Computed values

Calculations on the N_O-N_O complex in C-type Y2O3 (charge -1, spin 1/2, about C2 symmetry, nucleus: Y with 5 O at 2.24 to 2.37 Å and 1 N at 2.28 Å, 2.28 Å from the atom with the most spin, mean of 2 alike) with r2SCAN on HSE06 geometries (remark: this charge is never the stable one; the isotropic part lacks core polarization) yield an isotropic HFCC of ⁸⁹Y of 3.86 MHz and a ⁸⁹Y dipolar hyperfine coupling constant T (A∥ = A_iso + 2T) of -0.32 MHz.